Simulation summary

formula	space group	system	functional	remark	ΔH_f [eV atom⁻¹]	measured
Sc3Ir2NiSn3 intermetallic	P-62m, No. 189	-	WC	doubtful: it includes the strain energy of another functional's geometry	-0.83	-
Ba3Zn2Pb4 intermetallic	C2/m, No. 12	-	BEEF-vdW	doubtful: it includes the strain energy of another functional's geometry	-0.39	-
S5 Te3 V2 W2	Pm, No. 6	-	r2SCAN-L	doubtful: it includes the strain energy of another functional's geometry	-0.64	-
nickel tin antimonide NiSnSb	R-3m, No. 166	-	DFT (r2SCAN)	-	-0.05	-
Ni3Pt5Si8Ge8	I4/mmm	-	hybrid DFT (HSE06)	doubtful: it includes the strain energy of another functional's geometry	-0.35	-
calcium nickel ruthenium germanide CaNiRuGe2	I-4m2, No. 119	-	DFT (r2SCAN)	-	-0.57	-
Cu1 Sc1 Se1 Sr1 Te2	Cmcm, No. 63	-	DFT (r2SCAN)	-	-1.43	-
rubidium cadmium bismuth chloride RbCdBiCl6	P312, No. 149	-	LAK	doubtful: it includes the strain energy of another functional's geometry	-1.59	-
AuInTe2	Pccm	-	PBEsol+D4	doubtful: it relaxed to a cell whose proportions differ from the given one's by over 8%	-0.10	-
Nb2Sn3Pb	Fdd2	-	hybrid DFT (HSE06)	-	-0.11	-
lead tin selenide PbSn4Se5	C2/m, No. 12	-	DFT (r2SCAN)	-	-0.46	-
Ga2Al3AsSb4	Cm	-	rMS-RPBEl	doubtful: it includes the strain energy of another functional's geometry	-0.20	-
As2 Ga3 P1	C2, No. 5	-	DFT-PBEsol	-	-0.34	-
Hf2Zr7TiZn10	I4mm	-	DFT-PBEsol	-	-0.27	-
hafnium tin oxide HfSnO4	I41/amd, No. 141	-	rSCAN	doubtful: it includes the strain energy of another functional's geometry	-2.64	-
Rh8Sn intermetallic	I4/mmm, No. 139	-	r2SCAN+D3(BJ)	-	-0.08	-
strontium indium phosphide SrInP	P4/nmm, No. 129	-	DFT-PBEsol	-	-0.71	-
tantalum titanium silicide TaTi3Si4	Cmc21, No. 36	-	PET-OMAD-S (machine-learned potential)	-	-0.79	-
Co2InSn2Pb intermetallic	Cmmm, No. 65	-	DFT-PBEsol	-	0.00	-
Hg6 S1 Se4 Te1	Cm, No. 8	-	BLYP	-	-0.29	-
Bi1 Si1 Te3	P-31m, No. 162	atomically thin sheet, 1 layer thick	SevenNet-0+D3(BJ) (machine-learned potential)	-	-0.09	-
AuZn2Ga intermetallic	P4/mmm, No. 123	-	vdW-DF2	doubtful: it relaxed to a cell whose proportions differ from the given one's by over 8%	-0.08	-
dimagnesium silicate	P-3m1, No. 164	-	SevenNet-0+D3(BJ) (machine-learned potential)	-	-2.88	Mg2SiO4 (forsterite, Pnma): formation enthalpy = -2175.7 kJ/mol (298 K)
titanium cobalt nickel silicide TiCo2NiSi2	Pmn21, No. 31	-	MACE-MPA-0 (machine-learned potential)	-	-0.64	-